CoNi2(001) surface (I41/amd), thickness t = 5.2 Å by r²SCAN → maximum site-projected spin moment 2.167 μB
Sc6Ir5Pt (Cmmm) by r2SCAN+SOC → density of states within about 0.4 eV of the Fermi energy 0.331 states/eV per atom
FeIr2Ni8(110) surface (C2/m), thickness t = 6.8 Å by GGA-PBEsol → density of states within about 0.2 eV of the Fermi energy 1.524 states/eV per atom, spin polarization near the Fermi level -28.28 %, maximum site-projected spin moment 2.941 μB
HfTi2Ni2Si3 (Pm), Mn_Ni center (5-fold site), site fraction 1/8 by r²SCAN → density of states within about 0.4 eV of the Fermi energy 0.752 states/eV per atom
NbMoCr2C2(110) surface (P4mm), thickness t = 4.3 Å by TM (remark: doubtful: it includes the strain energy of another functional's geometry) → surface energy per unit area 2.36 J m⁻²
ZnIn6GeN8 (Pm), v_In⁰ center (site 6 of 6), 32-site supercell by GGA-PBEsol → total magnetic moment per cell 2.989 μB, maximum site-projected spin moment 0.578 μB
Ca2Pt3Sn (R-3m), Au_Pt center, site fraction 1/12 by r²SCAN → lattice constant a 5.671 Å, cell parameter along the c axis 12.99 Å, mean dopant–neighbour distance over the 12 closest atoms 3.039 Å, ΔV/V (per-atom volumes) 0.807 %
Ca2Pt7GaSi3 (I-4m2), As substituting for Si (5-fold site), 1 in 6 by GGA-PBEsol → density of states within about 0.4 eV of the Fermi energy 0.323 states/eV per atom
SrPb4S5 (Immm) by BEEF-vdW → calculated E_gap 1.23 eV
CaIn2PbBr6 (R3), v_In⁰ center (site 1 of 2), pure-element reservoirs, 30-atom supercell by r²SCAN → energy of formation 1.20 eV
orthorhombic Cu2GeSe3(010) surface, thickness t = 11.7 Å by PET-MAD-S 1.6 (machine-learned potential) → surface energy per unit area 0.30 J m⁻²
Fr2TlRhF6 (Fm-3m) by GGA-PBEsol → mean atomic volume 19.7 Å3/atom
FeCo2Ni (P4mm), (110) surface, 3.5 Å film by HSE06 (remark: doubtful) → E_vac − E_F 4.19 eV
AgIBr2 (C2/m), (100) surface, 7.4 Å film by r2SCAN+D4 → calculated minimum vertical band gap 0.977 eV
InGaAs2 (Pmc21) by r²SCAN → lattice constant a 4.141 Å, b 7.206 Å, cell parameter along the c axis 6.837 Å
pilsenite (Bi4Te3) (R-3m), Lu_Bi center (3-fold site), site fraction 1/16 by HSEsol+SOC → calculated energy gap between occupied and unoccupied states 0.000 eV